Within HISS + transition-state theory with a kT/h prefactor, a near-interface Si dangling-bond defect backed by one N and two C at nitrided SiO2 on 4H-SiC(11-20) (0.6 Å into the 4H-SiC from interface 1, total charge 0, reaction: Si-H + HF → Si-F + H2) (remark: one path at one site in one model; an end point may not be fully relaxed; the products have a lower arrangement; not checked against measurements) is found to have a log10 of the zero-point-corrected reverse rate per second (at 125 °C) of -11.9 and a log10 of the zero-point-corrected reverse rate per second (at 400 °C) of -1.5.
an Na atom occupying an W site in amorphous W2C (average over sites) was studied in RPBE on r2SCAN geometries (remark: not checked against measurements; a learned potential made the glass; some hops end in hardly any well; only 2 sites gave a value; sites were chosen for an easy hop of the host's atom), where its barrier to hop into a neighbouring W vacancy equals 0.16 eV and its activation energy of the vacancy hop relative to W's own (barrier difference less binding) equals -0.62 eV.
Within r2SCAN ΔSCF on HSE06 geometries, an N atom (bonded to 4 Ga at 1.94 to 1.96 Å; 5.0 Å from the defect's centre; 1.0 Å into the GaN from the interface at the N face (000-1) of GaN) at interstitial H (charge -1; 0.3 Å into the Al0.25Ga0.75N from the interface at the N face (000-1) of GaN) in a stack of Al0.25Ga0.75N grown pseudomorphically on GaN(0001) (remark: atoms' shifts narrowly missed their lab check; one small model of the interface; the alloy is an ordered stand-in) is found to have a core-level N 1s binding-energy shift (relative to the mean line inside the GaN without the defect) of -0.32 eV.
the first transition state for Si-Ge bond cleavage by F⁻ in the SiGe cluster model SiH(GeH3)(OH)-GeH3 in water (3 further explicit waters, etchant at 1 mol/L, associative path; at this point: Si-F forms) was studied in B3LYP-D4/C-PCM, where its Si-Ge distance (bond to the leaving group) equals 2.439 Å, its magnitude of the imaginary frequency equals 122 cm-1, its Si-F distance (forming bond) equals 2.150 Å and its angle between the forming bond and the bond to the leaving group equals 177 degrees.
the encounter complex for gas-phase conversion of TaF5 and Zn(C2H5)2 into Ta(C2H5)F4 and Zn(C2H5)F by ligand exchange (calculated as a singlet) was studied in ωB97X-D3(BJ), where its entropy at 298 K and 1 bar relative to the separated reactants equals -178.4 J/(mol K), its Ta-C distance (additional bond between the two reactants) equals 2.82 Å, its Ta-C Mayer bond order (additional bond between the two reactants) equals 0.21 and its total Hirshfeld charge on the first reactant's atoms equals -0.06 e.
Rh(CH2CHCH2)3(ads) → Rh(CH2CHCH2)2(CH2CHCH)(ads) + H(ads) on Rh(111) at a H precoverage of 5.1 nm⁻² (simulation cell of 1.57 nm² in the surface plane) was studied in harmonic transition-state theory on rev-vdW-DF2 (remark: this method missed its lab check on clean surfaces' barriers; may be too fast, as any rise to the separated fragments isn't counted), where its log10 of the forward rate constant in s⁻¹ (200 °C) equals 8.7, its log10 of the forward rate constant in s⁻¹ (300 °C) equals 9.4 and its log10 of the forward rate constant in s⁻¹ (400 °C) equals 9.9.
Within r2SCAN+rVV10, AlCl3 on AlN(0001) where there are three F to every four outermost Al atoms (molecular adsorption, coverage 1.00 nm⁻²) (remark: not checked against measurements; partly dissociated, with a bond stretched by over 18%; the slab has an unscreened polarization field; counts from the monomer, though the vapour can be largely dimers; at best metastable, as a reacted form is lower in r2SCAN+rVV10; a bond of the surface opens) is found to have an adsorption energy (negative if bound) of -3.79 eV.
Within ωB97X-D3(BJ), the gas-phase ligand exchange Ti(N(CH3)2)4 + AlH(CH3)2 → TiH(N(CH3)2)3 + Al(N(CH3)2)(CH3)2 is found to have a reaction entropy at 298 K and 1 bar of -10.8 J/(mol K) and a zero-point contribution to the reaction enthalpy of 5.2 kJ/mol.